First-principles data

Formula, Space group, Case, measured, Method, Remark, Conduction band minimum below the vacuum level [eV]
FrAsH, C2/m, "(010) surface plane, 11.5-Å-thick slab", -, HSE06 hybrid DFT, -, 1.7
AgCuIn2Se4, I-42m, "(100) surface plane, 11.8-Å-thick slab", -, r2SCAN meta-GGA, -, 5.2
Rb3Li2I5, Immm, "(010) surface, 6.1 Å film", -, HISS, -, 1.6
Mg4NiO5, C2/m, "(100) surface plane, 17.1-Å-thick slab", -, HISS, -, 3.5
CsRbPdSe2, Imm2, "(010) surface, 7.6 Å film", -, HSE12, -, 2.1
In3GaP4, I-42m, "(100) surface, 11.5 Å film", -, MS-PBEl, -, 3.8
Cd2ZnSe3, Cmc2_1, "(110) surface plane, 8.2-Å-thick slab", -, HSE12, -, 3.7
CsHgBrI2, P21/m, "(010) surface, 10.1 Å film", -, DFT (PBEsol), -, 3.8
Mg2Sc2MnS6, -, "film with its surfaces parallel to the (110) planes, thickness ≈ 10 Å, indices referred to the ordered cell", -, mBEEF, -, 3.9
Ba2Bi2O2Te3, C2/m, "(010) surface plane, 4.3-Å-thick slab", -, DFT-LDA, -, 3.2
YNbN2O, Pmc2_1, "(010) surface plane, 6.2-Å-thick slab", -, HSE06 hybrid DFT, -, 3.4
MgNiO3, R-3, "(0001) surface plane, 4.5-Å-thick slab", -, HISS, -, 2.3
europium(II) hydride, Pnma, "(010) surface plane, 7.3-Å-thick slab", -, mBEEF, -, 1.6
AgCl, R3m, "(11-20) surface, 10.4 Å film", AgCl (Fm-3m): electron affinity 3 eV, MVS, -, 4.6
K2PuCl6, C2/m, "(110) surface plane, 11.7-Å-thick slab", -, DFT (PBEsol), "doubtful: the cells may differ in a second way, such as a distortion that only some of them made, so their differences needn't come from the stated change", 5.5
In3Ga2P4Sb, R3m, "(11-20) surface plane, 8.2-Å-thick slab", -, HSE06 hybrid DFT, -, 3.7
pyrite-type platinum dioxide, -, "(110) surface plane, 10.4-Å-thick slab", -, DFT (PBEsol), -, 6.3
Cs4KH5, -, "film with its surfaces parallel to the (11-20) planes, roughly 9 angstroms thick, using the ordered phase's crystallographic axes, outermost cesium atoms replaced by rubidium", -, DFT (PBEsol), -, 1.0
Ba2H3I, P-3m1, "(11-20) surface plane, 11.1-Å-thick slab", -, HLE16, -, 1.4
Hg3S2Se, P3m1, "(11-20) surface plane, 6.3-Å-thick slab", -, rMS-RPBEl, -, 4.4
yttrium iodide, -, "La_Y center in a sheet, on 1 of 8 sublattice sites", -, HSEsol, -, 3.2
Hf2Pt2S3Se5, -, "neutral S_Pt center in a sheet, supercell size: 36 atoms", -, HISS, doubtful, 4.7
Ag2SnTe3, Cmc2_1, "(110) surface plane, 13.5-Å-thick slab", -, HSE06 hybrid DFT, -, 4.2
Cs3IrH6, Fm-3m, "(110) surface plane, 12.7-Å-thick slab", -, DFT-LDA, -, 1.7